| Compound | Symmetry | System | Method | Result |
|---|---|---|---|---|
| dibismuth tritelluride (Bi2Te3) | - | 2D slab | r²SCAN | EA 4.40 eV |
| monoclinic Mn2SSe | C2/m | - | PBEsol | maximum local spin moment 4.044 μ_B |